Formula & Symmetry & System & Theory & Remark & Result \\
\hline
InScAl2Sb4 & I-4 & on the lattice of InGaAl2Sb4 & DFT-r2SCAN & - & average nearest-neighbor distance ⟨dNN⟩ 2.670 Å; average distance from the Sc site to its 4 nearest neighbors 2.793 Å \\
Mo3As & Pm-3n & in the Nb3As lattice & DFT-r2SCAN & - & average nearest-neighbor distance ⟨dNN⟩ 2.638 Å; average distance from the Mo site to its 14 nearest neighbors 2.978 Å \\
CdZn5S4Se2 & P3m1 & +4.5% shear deformation between [0001] and [11-20] & DFT-r2SCAN & - & average nearest-neighbor distance ⟨dNN⟩ 2.361 Å; shortest bond length from S to its first coordination sphere 2.326 Å; longest S bond length in the first coordination shell 2.497 Å \\
Mn3GaN & P-4m2 & in the Mn3AgN lattice & DFT-PBEsol & - & average nearest-neighbor distance ⟨dNN⟩ 2.075 Å; average distance from the Ga site to its 12 nearest neighbors 2.734 Å \\
HfZr2N3 & P-6m2 & in the HfNb2N3 lattice & DFT-r2SCAN & - & average nearest-neighbor distance ⟨dNN⟩ 2.221 Å; average distance from the Zr site to its 6 nearest neighbors 2.238 Å \\
SiC & P3m1 & uniaxial ε_[11-20] = +3%, ε⊥ = 0 & DFT-HSE06 & - & average nearest-neighbor distance ⟨dNN⟩ 1.890 Å; shortest bond length from C to its first coordination sphere 1.889 Å; longest C bond length in the first coordination shell 1.914 Å \\
Cs2KPdCl5F & Cm & on the lattice of Rb2KPdCl5F & DFT-r2SCAN & - & average nearest-neighbor distance ⟨dNN⟩ 2.491 Å; mean distance between the Cs site and its first-shell neighbors 3.176 Å \\
Mg2Zn3Al & R-3m & +1.6% (0001) biaxial strain, out-of-plane dimension fixed & DFT-r2SCAN & - & average nearest-neighbor distance ⟨dNN⟩ 2.766 Å; shortest bond length from Zn to its first coordination sphere 2.620 Å; longest Zn bond length in the first coordination shell 2.646 Å \\
GaAl2BP4 & R3m & in the GaAl2BAs4 lattice & DFT-r2SCAN & - & average nearest-neighbor distance ⟨dNN⟩ 2.293 Å; mean distance between the P site and its first-shell neighbors 2.371 Å \\
Au3AgZn4 & R-3m & +3.38% shear strain between [0001] and [11-20] & DFT-r2SCAN & - & average nearest-neighbor distance ⟨dNN⟩ 2.679 Å; shortest bond length from Zn to its first coordination sphere 2.666 Å; longest Zn bond length in the first coordination shell 3.196 Å \\
Sc2HfAlN & P4/mmm & in the Sc2TiAlN lattice & DFT-r2SCAN & - & average nearest-neighbor distance ⟨dNN⟩ 2.309 Å; average distance from the Hf site to its 2 nearest neighbors 2.072 Å \\
TaO & Fm-3m & on the lattice of TaC & DFT-r2SCAN & - & average nearest-neighbor distance ⟨dNN⟩ 2.231 Å; average distance from the O site to its 6 nearest neighbors 2.231 Å \\
K3AlP2 & Ibam & +2.4% (001) biaxial strain, out-of-plane dimension fixed & DFT-r2SCAN & - & average nearest-neighbor distance ⟨dNN⟩ 2.825 Å; shortest bond length from K to its first coordination sphere 3.192 Å; longest K bond length in the first coordination shell 3.921 Å \\
YAgSe2 & P3m1 & in the YAgS2 lattice & DFT-PBEsol & - & average nearest-neighbor distance ⟨dNN⟩ 2.530 Å; mean distance between the Se site and its first-shell neighbors 2.651 Å \\
Sn8PbSi & I-4 & on the lattice of Sn8GeSi & DFT-r2SCAN & - & average nearest-neighbor distance ⟨dNN⟩ 2.690 Å; average distance from the Pb site to its 4 nearest neighbors 2.841 Å \\
Na5Ga2 & R-3m & on the lattice of Na5Sn2 & DFT-r2SCAN & - & average nearest-neighbor distance ⟨dNN⟩ 3.011 Å; average distance from the Ga site to its 14 nearest neighbors 3.471 Å \\
Zn4InGaO7 & P63/mmc & +2.4% (0001) biaxial strain, out-of-plane dimension fixed & DFT-r2SCAN & - & average nearest-neighbor distance ⟨dNN⟩ 1.992 Å; shortest bond length from Zn to its first coordination sphere 1.980 Å; longest Zn bond length in the first coordination shell 2.031 Å \\
RhCu3 & Pmmm & on the lattice of AuCu3 & DFT-r2SCAN & - & average nearest-neighbor distance ⟨dNN⟩ 2.605 Å; average distance from the Rh site to its 12 nearest neighbors 2.662 Å \\
CuMoO4-III & - & -4.5% (010) biaxial strain, out-of-plane dimension fixed & DFT-r2SCAN & not the ground state & average nearest-neighbor distance ⟨dNN⟩ 1.805 Å; shortest bond length from Mo to its first coordination sphere 1.746 Å \\
Tl2Na2TiTe4 & C222 & in the Cs2Na2TiTe4 lattice & DFT-HSE06 & - & average nearest-neighbor distance ⟨dNN⟩ 2.877 Å; average distance from the Tl site to its 14 nearest neighbors 4.228 Å \\
Pd2In3 & P-3m1 & +2% uniaxial strain along [11-20], other dimensions held & DFT-r2SCAN & - & average nearest-neighbor distance ⟨dNN⟩ 2.762 Å; shortest bond length from In to its first coordination sphere 2.761 Å; longest In bond length in the first coordination shell 3.325 Å \\
Hf3Zn2In & P4/mmm & uniaxial ε_[001] = +1%, ε⊥ = 0 & DFT-r2SCAN & - & average nearest-neighbor distance ⟨dNN⟩ 2.901 Å; shortest bond length from In to its first coordination sphere 3.039 Å; longest In bond length in the first coordination shell 3.190 Å \\
YSc2InN4 & Cmmm & +1% biaxial strain in the (001) plane, other dimensions held & DFT-r2SCAN & - & average nearest-neighbor distance ⟨dNN⟩ 2.327 Å; shortest bond length from Sc to its first coordination sphere 2.331 Å; longest Sc bond length in the first coordination shell 2.368 Å \\
GeSi11C2 & R3m & uniaxial ε_[0001] = -2.4%, ε⊥ = 0 & DFT-r2SCAN & - & average nearest-neighbor distance ⟨dNN⟩ 2.151 Å; shortest bond length from Ge to its first coordination sphere 2.285 Å; longest Ge bond length in the first coordination shell 2.329 Å \\